| formula | symmetry | system | theory | remark | result | experimental value |
|---|---|---|---|---|---|---|
| ordered Sc$_{0.8}$Ga$_{0.2}$N | Immm | on the lattice of Sc4InN5 | SevenNet-0 (machine-learned potential) | - | arithmetic mean of the Voigt and Reuss shear moduli 93.76 GPa; Hill-averaged Young's modulus 237.1 GPa; Poisson's ratio (Hill) 0.265; polycrystalline longitudinal sound velocity 8.055 km/s; shear sound speed (polycrystalline) 4.558 km/s; elastic Debye temperature θ$_{D}$ 663.6 K | - |
| wurtzite AlAs | P63mc | on the lattice of GaAs | GFN1-xTB (tight binding) | - | arithmetic mean of the Voigt and Reuss shear moduli 25.51 GPa; Hill-averaged Young's modulus 60.83 GPa; elastic modulus C$_{11}$ 69.56 GPa; elastic modulus C$_{12}$ 18.12 GPa; elastic modulus C$_{13}$ 8.81 GPa; elastic modulus C$_{33}$ 86.38 GPa | unstrained AlAs (F-43m): shear modulus 44 GPa, Young's modulus 116 GPa |
| O$_{7}$ScSi$_{2}$Y | C2 | - | PBEsol | - | arithmetic mean of the Voigt and Reuss shear moduli 63.61 GPa; Hill-averaged Young's modulus 167.1 GPa; Poisson's ratio (Hill) 0.314; polycrystalline longitudinal sound velocity 7.885 km/s; shear sound speed (polycrystalline) 4.107 km/s; elastic Debye temperature θ$_{D}$ 596.1 K | - |
| CdMgO$_{5}$Zn$_{3}$ | R3m | - | SevenNet-l3i5+D3(BJ) (machine-learned potential) | - | arithmetic mean of the Voigt and Reuss shear moduli 31.27 GPa; Hill-averaged Young's modulus 86.68 GPa; elastic modulus C$_{11}$ 179.3 GPa; elastic modulus C$_{12}$ 99.15 GPa; elastic modulus C$_{13}$ 91.11 GPa; elastic modulus C$_{33}$ 224.8 GPa | - |
| AlGaPSb | P3m1 | - | PBEsol | doubtful | arithmetic mean of the Voigt and Reuss shear moduli 33.61 GPa; Hill-averaged Young's modulus 85.50 GPa; elastic modulus C$_{11}$ 107.9 GPa; elastic modulus C$_{12}$ 40.52 GPa; elastic modulus C$_{13}$ 30.92 GPa; elastic modulus C$_{33}$ 143.6 GPa | - |
| Ba2CuTeO6 | I4/mmm | - | SevenNet-0 (machine-learned potential) | - | arithmetic mean of the Voigt and Reuss shear moduli 46.36 GPa; Hill-averaged Young's modulus 119.9 GPa; Poisson's ratio (Hill) 0.293; polycrystalline longitudinal sound velocity 4.920 km/s; shear sound speed (polycrystalline) 2.661 km/s; elastic Debye temperature θ$_{D}$ 364.7 K | - |
| cubic HfO$_{3}$Pb | Pm$\bar{3}$m | - | TPSS | - | arithmetic mean of the Voigt and Reuss shear moduli 91.64 GPa; Hill-averaged Young's modulus 234.1 GPa; elastic modulus C$_{11}$ 347.8 GPa; elastic modulus C$_{12}$ 88.83 GPa; elastic modulus C$_{44}$ 72.50 GPa | - |
| CMo$_{2}$N$_{3}$Ti$_{2}$ | P3m1 | - | PET-OMat-S (machine-learned potential) | - | arithmetic mean of the Voigt and Reuss shear moduli 170.7 GPa; Hill-averaged Young's modulus 426.7 GPa; elastic modulus C$_{11}$ 473.7 GPa; elastic modulus C$_{12}$ 144.4 GPa; elastic modulus C$_{13}$ 176.7 GPa; elastic modulus C$_{33}$ 658.3 GPa | - |